Simulation summary

crystal & space group & case & theory & remark & result \\
\hline
α-quartz SiO2 & P3221 & Ge on Si's site next to interstitial F, charge 0, spin 1/2, about C1 symmetry, nucleus: O with 2 Si at 1.60 to 1.63 Å, 2.45 Å from the atom with the most spin & r2SCAN on HSE06 geometries & HSE06, which gave the structure, may spread the hole too far & electric quadrupole interaction constant eQV_zz/h of O-17 -4.61 MHz; Voronoi spin population of the atom 0.049 electrons \\
monoclinic HfO2 & P21/c & vacancy of Hf next to a vacancy of O, charge -3, spin 1/2, on the O site with 3 Hf at a mean 2.08 Å, about C1 symmetry, nucleus: O with 4 Hf at 2.12 to 2.26 Å, 4.88 Å from the atom with the most spin & PBEsol on HSE06 geometries & the sign means little, as η is near 1 & electric quadrupole interaction constant eQV_zz/h of O-17 -0.77 MHz \\
α-Al2O3 & - & pair made of a Mg atom occupying an Al lattice site and H in an interstitial position, charge +1, spin 1/2, about C1 symmetry, nucleus: O with 4 Al at 1.87 to 2.03 Å, 2.46 Å from the atom with the most spin & r2SCAN on HSE06 geometries & this charge is never the stable one & electric quadrupole interaction constant eQV_zz/h of O-17 -0.97 MHz; Voronoi spin population of the atom 0.149 electrons \\
cubic In2O3 & - & Co atom occupying an In lattice site, charge 0, spin 2, on the In site with 6 O at a mean 2.18 Å, about S6 symmetry, nucleus: O with 1 Co at 2.06 Å and 3 In at 2.16 to 2.23 Å, 2.06 Å from the atom with the most spin, mean of 6 alike & r2SCAN on HSE06 geometries & the sign means little, as η is near 1 & electric quadrupole interaction constant eQV_zz/h of O-17 1.62 MHz \\